First-principles data

| Crystal | System | Method | HSE06 donor ionization energy [eV] | HSE06 defect acceptor level above the VBM [eV] | HSE06 ionization energy of the deepest defect level, measured from the nearer band edge [eV] |
|---|---|---|---|---|---|
| 2H-AlN | oxygen-on-nitrogen substitution (O_N) | HSE06 | 0.47 | 5.13 | 0.47 |